First-principles data

compound & symmetry & theory & remark & result \\
\hline
Ba$_{3}$Fe$_{3}$O$_{8}$ & P-3m1 & r2SCAN & the magnetic order is undecided & largest local moment 3.75 μB; magnetization 0.22 T; magnitude of the spin polarization at the Fermi level 100 %; min(E$_{non}$-FM) − E$_{FM}$ -190 meV per magnetic atom \\
MnWF$_{5}$ & Amm2 & r2SCAN+U & - & largest local moment 4.17 μB; magnetization 0.00 T; min(E$_{non}$-FM) − E$_{FM}$ -42.1 meV per magnetic atom \\